Pt2Cu2AsPS4 (Cm, No. 8) / DFT (r2SCAN) / density 7.321 g/cm³ / mean distance to the nearest neighbour 2.251 Å / lattice constant a 15.76 Å / lattice constant b 3.726 Å / lattice constant c 5.805 Å / β of the conventional cell 90.39 °
Sr2ZnAs2 (P3m1, No. 156) / DFT-PBEsol / density 4.522 g/cm³ / mean distance to the nearest neighbour 2.803 Å / lattice constant a 4.371 Å / lattice constant c 8.666 Å / mean distance from the Sr site to its first shell of neighbours 3.312 Å